Q: What does DFT-PBEsol give for randomly placed Si vacancies in TiSi2 (Cmcm) (3.0 per 100 lattice sites, or 5% of the Si sites)?
A: The typical Ti–Ti nearest-neighbor distance is 3.22 Å, the typical interatomic distance from titanium to the closest silicon atom is 2.55 Å and the typical Si–Si nearest-neighbor distance is 2.44 Å.